- VF4 (space group P21/c), F 1s core level: DFT-HSE06 BE relative to the VBM 680.66 eV
- monoclinic Al3InN4 (space group Cm), indium 3d5/2 core state: DFT-HSE06 BE relative to the VBM 439.83 eV